Q: What does MACE-MPA-0 (machine-learned potential) give for the (100) surface of D022-TiGa3 in I4/mmm (3.8 Å film)?
A: The surface energy is 1.24 J/m2.

Task: estimate the DFT-PBEsol result for a (110) film of Cd2As2O7 (about 11 Å thick, with S for the outermost O).
Answer: mean distance to the nearest neighbour 1.835 Å, height between the outermost atoms 11.24 Å and distance from a replaced site to the nearest atom of the rest of the film 2.154 Å